Computed values

InGaZnO4 in the amorphous phase, O atom (bonded to 3 Ga; 2.99 Å from the defect) at an O vacancy holding one H (charge -1; as H on metal; the missing O was bonded to 2 In, 1 Ga and 1 Zn; nearest metals In at 1.6 Å, In at 2.0 Å, Zn at 2.2 Å, Ga at 3.3 Å and Ga at 3.4 Å)
functional: HSE06 on r2SCAN geometries
remark: such values missed their lab check; a learned potential made the glass; metals trap two of the electrons, and in HSE06 such forms are almost never as stable as charge +1
oxygen-17 quadrupolar coupling C_Q: 5.99 MHz